We ran r²SCAN on cadmium substituting for aluminum (next to 9 Al and 2 Ru) in RuCuAl12 (space group #38) (1 out of 48) and found that its avg. dopant–NN distance (11 neighbors) is 2.919 angstrom and its ΔV/V (per-atom volumes) is 0.834 %. When Sb substituting for Pb in Li6PtPb2 (space group P-62m) (1 in 6) is calculated with GGA-PBEsol (remark: doubtful: the cells may differ in a second way, such as a distortion that only some of them made, so their differences needn't come from the stated change), the avg. dopant–NN distance (11 neighbors) is 2.921 angstrom.